Simulation summary

CsYbCoS3 (Cmcm), at a temperature of 300 K by r2SCAN+rVV10 -> lattice contribution to the thermal conductivity parallel to a 4.1 W/mK, b-axis lattice thermal conductivity 0.96 W/mK, lattice thermal conductivity along the c axis 2.0 W/mK
Hf2Si (I4/mcm), at a temperature of 600 K by r2SCAN meta-GGA (remark: metallic, and in good metals electrons carry most of the heat; by r2SCAN, their part is 32 W/(m K) at 300 K; the lattice part leaves out scattering by electrons, so may be too high) -> phononic part of the thermal conductivity 21 W/mK, κ_lat without phonon-isotope scattering 22 W/mK, lattice thermal conductivity κL for 100 nm grains 11 W/mK, phonon thermal diffusivity 9.4 mm²/s, constant-volume heat capacity 2.19 MJ/(m³ K), anharmonic phonon line width in % of frequency (heat-capacity-weighted average) 0.50
Ni2FeRhO6 (R3), at a temperature of 300 K by r2SCAN+U -> lattice contribution to the thermal conductivity parallel to a 14 W/mK, b-axis lattice thermal conductivity 14 W/mK, lattice thermal conductivity along the c axis 13 W/mK
ScAsS3 (Pnma), at a temperature of 300 K by r2SCAN+rVV10 -> phononic part of the thermal conductivity 3.8 W/mK, κ_lat without phonon-isotope scattering 3.9 W/mK, lattice thermal conductivity κL for 100 nm grains 2.9 W/mK, phonon thermal diffusivity 2.3 mm²/s, constant-volume heat capacity 1.68 MJ/(m³ K), anharmonic phonon line width in % of frequency (heat-capacity-weighted average) 1.8
Ni2PdTiO6 (R3), at a temperature of 600 K by r2SCAN+U -> phononic part of the thermal conductivity 6.7 W/mK, κ_lat without phonon-isotope scattering 6.7 W/mK, lattice thermal conductivity κL for 100 nm grains 4.8 W/mK, phonon thermal diffusivity 1.8 mm²/s, constant-volume heat capacity 3.78 MJ/(m³ K), anharmonic phonon line width in % of frequency (heat-capacity-weighted average) 3.4
CuGaTeSe (Cc), at 600 K by r2SCAN+rVV10 -> phononic part of the thermal conductivity 4.0 W/mK, κ_lat without phonon-isotope scattering 4.0 W/mK, lattice thermal conductivity κL for 100 nm grains 2.3 W/mK, phonon thermal diffusivity 2.3 mm²/s, constant-volume heat capacity 1.70 MJ/(m³ K), anharmonic phonon line width in % of frequency (heat-capacity-weighted average) 3.9
CaLa2S2F4 (I4/mmm), at 600 K by r2SCAN meta-GGA -> phononic part of the thermal conductivity 2.0 W/mK, κ_lat without phonon-isotope scattering 2.0 W/mK, lattice thermal conductivity κL for 100 nm grains 1.7 W/mK, phonon thermal diffusivity 0.83 mm²/s, constant-volume heat capacity 2.34 MJ/(m³ K), anharmonic phonon line width in % of frequency (heat-capacity-weighted average) 7.0
2H-GaAs, at a temperature of 600 K by r2SCAN meta-GGA -> lattice contribution to the thermal conductivity parallel to a 17 W/mK, b-axis lattice thermal conductivity 17 W/mK, lattice thermal conductivity along the c axis 16 W/mK
ordered BeTe0.5S0.5 (I-42d), at a temperature of 600 K by r2SCAN meta-GGA -> lattice contribution to the thermal conductivity parallel to a 13 W/mK, b-axis lattice thermal conductivity 13 W/mK, lattice thermal conductivity along the c axis 15 W/mK
ordered Mg0.8Cd0.2S (P3m1), at a temperature of 300 K by r2SCAN meta-GGA -> lattice contribution to the thermal conductivity parallel to a 18 W/mK, b-axis lattice thermal conductivity 18 W/mK, lattice thermal conductivity along the c axis 3.6 W/mK
ZnInGaSe4 (I-4), at a temperature of 300 K by r2SCAN+rVV10 -> lattice contribution to the thermal conductivity parallel to a 6.3 W/mK, b-axis lattice thermal conductivity 6.3 W/mK, lattice thermal conductivity along the c axis 6.2 W/mK
BaGa2Te4 (P4/nbm), at a temperature of 300 K by r2SCAN+rVV10 -> lattice contribution to the thermal conductivity parallel to a 1.5 W/mK, b-axis lattice thermal conductivity 1.5 W/mK, lattice thermal conductivity along the c axis 2.8 W/mK
Gd3CdAlS7 (P63), at a temperature of 300 K by r2SCAN meta-GGA -> lattice contribution to the thermal conductivity parallel to a 1.2 W/mK, b-axis lattice thermal conductivity 1.2 W/mK, lattice thermal conductivity along the c axis 1.8 W/mK
ordered CaTe0.5Se0.25S0.25 (P2/m), at a temperature of 300 K by r2SCAN+rVV10 -> phononic part of the thermal conductivity 5.9 W/mK, κ_lat without phonon-isotope scattering 6.1 W/mK, lattice thermal conductivity κL for 100 nm grains 3.2 W/mK, phonon thermal diffusivity 4.2 mm²/s, constant-volume heat capacity 1.41 MJ/(m³ K), anharmonic phonon line width in % of frequency (heat-capacity-weighted average) 1.3
BiRuTe (P21/c), at 300 K by r2SCAN meta-GGA -> phononic part of the thermal conductivity 11 W/mK, κ_lat without phonon-isotope scattering 11 W/mK, lattice thermal conductivity κL for 100 nm grains 5.0 W/mK, phonon thermal diffusivity 6.5 mm²/s, constant-volume heat capacity 1.67 MJ/(m³ K), anharmonic phonon line width in % of frequency (heat-capacity-weighted average) 0.42
MgGa4O7 (C2/c), at a temperature of 600 K by r2SCAN meta-GGA -> phononic part of the thermal conductivity 3.4 W/mK, κ_lat without phonon-isotope scattering 3.4 W/mK, lattice thermal conductivity κL for 100 nm grains 2.8 W/mK, phonon thermal diffusivity 1.1 mm²/s, constant-volume heat capacity 3.08 MJ/(m³ K), anharmonic phonon line width in % of frequency (heat-capacity-weighted average) 3.2